transition-state theory on rev-vdW-DF2//r²SCAN+rVV10 run on amorphous SiO2 with 4.1 OH/nm², reaction O-H* + Ru(C6H6)(chd) → O-Ru(C6H6)(chd·H)* (Ru(C6H6)(chd) = (benzene)(1,3-cyclohexadiene)ruthenium) at a full inhibitor layer of (dimethylamino)trimethylsilane (bound by SiMe3(NMe2) + H* → SiC3H9* + C2H7N; 2.8 per nm²), A = 1.45 nm², P = 10 Pa (remark: not checked against measurements; a spectator ligand has slipped on or left its metal; one patch of a glass that a learned potential made; the product can fall back, so it assumes a further step that takes 1 s; the slab has a lower form; with estimated vibrations) finished: base-10 logarithm of the per-site net rate in s⁻¹ at 150 °C, assuming no competing reactions = -47.4, base-10 logarithm of the per-site net rate in s⁻¹ at 250 °C, assuming no competing reactions = -41.3, base-10 logarithm of the per-site net rate in s⁻¹ at 350 °C, assuming no competing reactions = -37.1